Crystal; Symmetry; Method; Density of states at the Fermi level [per eV per atom]
Sc3CoAl3Ge2; P-62m; r²SCAN; 0.29
Pd3Au2Zn2; No. 12; r²SCAN; 0.35
ZnAm6Si2S14; No. 143; r²SCAN; 0.43
Nb2Mn4Ga3C3; No. 15; r²SCAN; 0.35
ScZrIn2; No. 65; r²SCAN; 0.50
BaPtCu2; R3m; r²SCAN; 0.46
ZrPdSi; No. 62; r²SCAN; 0.073
Ca3Ir4Ga7; C2/m; r²SCAN; 0.39